Calculated properties

- rhombohedral NiO (R3̄m), biaxially strained by +1% in the (112̄0) plane: rigid-ion Morse (force field) ΔE vs. the undeformed cell 2.173 meV/atom, mean in-plane stress σ∥ (positive = tensile) 3.733 GPa
- orthorhombic TiV₂NbO₈ (Cmmm): r²SCAN+D3(BJ) net spin moment 0.25 Bohr magnetons per atom
- rhombohedral ordered Cd₀.₅Zn₀.₅S (R3m), -2.4% [0001] uniaxial strain: HSE06@PBE theoretical lowest direct bandgap 2.388 eV
- orthorhombic BaTeF₆ (Fdd2), -1% [010] uniaxial strain: GLLB-SC theoretical lowest direct bandgap 8.233 eV
- tetragonal Fe₂Pt₃Ni₃ (P4mm), biaxially strained by +2% in the (001) plane: PET-OMat-S (machine-learned potential) ΔE vs. the undeformed cell 7.008 meV/atom, mean in-plane stress σ∥ (positive = tensile) 3.999 GPa
- tetragonal PtFe (I4₁/amd): DFT (PBEsol) electronic DOS in a window of about ±0.2 eV centered on the Fermi energy 0.887 states/eV per atom, average electron speed at the Fermi level 3.042 10⁵ m/s, spin polarisation near the Fermi level -53.55 %, maximum local spin moment 2.837 μB, direction-averaged Drude plasma frequency 5.311 eV, bare in-plane plasma frequency ωp,ab 5.117 eV; vs experimental value: PtFe (CuAuI type, P4/mmm): ordered moment 2.8 μB (for Fe, 300 K, atomically ordered)
- Cu₂WS₄, atomically thin sheet, +2% equibiaxial in-plane strain: PET-OMat-S (machine-learned potential) (remark: without LO-TO splitting) maximum zone-center phonon frequency (no LO-TO splitting) 442 cm-1
- hexagonal InScO₃ (P6₃/mmc), using the InGaO₃ cell parameters: DFT (PBEsol) total (electronic + ionic) dielectric constant 14.7